DFT results

HSE06 run on intermetallic Ir₃Sn₄ (space group R-3m) finished: DOS within ~0.2 eV of E_F = 0.302 states/eV per atom
r2SCAN+SOC run on intermetallic La₂Cu₃Al (space group P6₃/mmc), (10-10) surface plane, 14.4 Å thick film (remark: doubtful: it includes the strain energy of another functional's geometry) finished: γ_surf = 0.98 J/m²
r2SCAN run on MAX-phase Ta₂GaC, Re(Ta) defect, 1 out of 16 finished: substitutional energy = 1.81 eV
SevenNet-l3i5 (machine-learned potential) run on intermetallic TiNbMoZn (space group P4mm) finished: bulk modulus K = 155 GPa
rev-vdW-DF2 run on intermetallic Mg₂Ru₂Sn (space group P4/mbm), (100) surface plane, 6.6 Å thick film (remark: doubtful: it includes the strain energy of another functional's geometry) finished: γ_surf = 1.53 J/m²
r2SCAN run on BaRhIrSn2 (space group P4/nmm), (100) surface, 6.9 Å film finished: mean distance to the closest neighbouring atom = 2.753 angstrom, geometric slab thickness excluding atomic radii = 4.856 angstrom, minimum interatomic distance = 2.536 angstrom
vdW-DF2 run on titanium telluride (Ti₃Te₂) (space group I4/mmm), 2D sheet, 1L finished: DOS within ~0.2 eV of E_F = 1.065 states/eV per atom
r2SCAN run on intermetallic MgRh₃In₂ (space group P4/mmm), (110) surface plane, 6.7 Å thick film finished: vacuum work function = 4.49 eV
r2SCAN run on barium lanthanum telluride (BaLaTe₂) (space group R-3m), (11-20) surface plane, 7.0 Å thick film finished: DOS within ~0.2 eV of E_F = 0.507 states/eV per atom
r2SCAN run on LaNi4Cu (space group P-6m2), neutral Cu vacancy, 36-atom cell, from the pure elements finished: E_f = 0.73 eV
rSCAN run on Sb4Te3 (space group R-3m), Br substituting for Te (3-fold site), 1 in 12 (remark: doubtful: it includes the strain energy of another functional's geometry) finished: substitutional energy = -0.02 eV
PBEsol run on Ti3PtC2 (space group P63/mmc), N substituting for C, 1 in 16 finished: substitutional energy = -2.18 eV
PBEsol run on intermetallic MoFePtNi, (100)-oriented film, roughly 7 angstroms thick finished: net magnetization = 0.47 μ_B/atom
r2SCAN run on intermetallic ZrIr₂Cu (space group P4/mmm) finished: DOS within ~0.4 eV of E_F = 0.689 states/eV per atom
TASK run on La₅Si₃O (space group P6₃/mcm), N(O) defect, 1 out of 4 finished: DOS within ~0.4 eV of E_F = 0.381 states/eV per atom
MACE-MPA-0 (machine-learned potential) run on intermetallic Co₄Cu₃Ag₃Al₄ (space group P-1) finished: mean atomic volume = 13.4 Å³ per atom